Computed values

AlIn<sub>3</sub>N<sub>4</sub> in P-43m by PBEsol → formation energy per atom -0.32 eV per atom
V<sub>4</sub>Si<sub>3</sub>Ge in R3 by LDA (remark: doubtful: it includes the strain energy of another functional's geometry) → formation energy per atom -0.45 eV per atom
Cs<sub>2</sub>SI<sub>4</sub> in I4/mmm by r2SCAN+D4 → formation energy per atom -1.13 eV per atom
In<sub>2</sub>Ga<sub>2</sub>AlP<sub>5</sub> in I-4m2 by LDA (remark: doubtful: it includes the strain energy of another functional's geometry) → formation energy per atom -0.35 eV per atom
In5Ga2As3P4 in R3m by r²SCAN → formation energy per atom -0.38 eV per atom
Fr<sub>2</sub>Li<sub>3</sub>I<sub>4</sub>Br in C2/m by r²SCAN → formation energy per atom -1.71 eV per atom
KAgAcScSe<sub>4</sub> in P2/m by MACE-MPA-0 (machine-learned potential) → formation energy per atom -1.39 eV per atom
InAl<sub>2</sub>PAs<sub>2</sub> in I-4m2 by PET-OMat-S (machine-learned potential) → formation energy per atom -0.42 eV per atom
La<sub>2</sub>AgAu in Amm2 by BEEF-vdW → formation energy per atom -0.53 eV per atom
Ba4TeO3 in Pm-3m by HSE06 (remark: doubtful: it includes the strain energy of another functional's geometry) → formation energy per atom -1.92 eV per atom
In2GaAl3P6 in P31m by PBEsol → formation energy per atom -0.41 eV per atom
Ga<sub>2</sub>STe<sub>2</sub> in Imm2 by PBEsol → formation energy per atom -0.39 eV per atom
Ti<sub>4</sub>MgC<sub>2</sub>P in P-6m2 by HSE06 → formation energy per atom -0.86 eV per atom
Mg2InPN4 in Pmn21 by HSE06 (remark: doubtful: it includes the strain energy of another functional's geometry) → formation energy per atom -0.74 eV per atom
FrYTe2 in P63/mmc by LDA → formation energy per atom -1.39 eV per atom
Sc<sub>4</sub>HfTiIr<sub>6</sub> in C2/m by PET-OMAD-S (machine-learned potential) → formation energy per atom -0.96 eV per atom
Zr2Ru in I4/mmm by SCAN → formation energy per atom -0.47 eV per atom
ScAgGa in P-6m2 by vdW-DF2 → formation energy per atom -0.33 eV per atom
RbScO2 in P4/nmm by r²SCAN → formation energy per atom -2.95 eV per atom
Li<sub>2</sub>CaPbBr<sub>6</sub> in R3 by r²SCAN → formation energy per atom -1.80 eV per atom
AgCuHgGeSe<sub>4</sub> in I-4 by PBEsol → formation energy per atom -0.20 eV per atom
Li2HgSiSe3Te in Cm by r2SCAN+rVV10 (remark: doubtful: it includes the strain energy of another functional's geometry) → formation energy per atom -0.74 eV per atom
Ni<sub>3</sub>In<sub>2</sub>Sn in R32 by PBEsol → formation energy per atom -0.13 eV per atom
MnHfF<sub>6</sub> in Fm-3m by PBEsol → formation energy per atom -3.21 eV per atom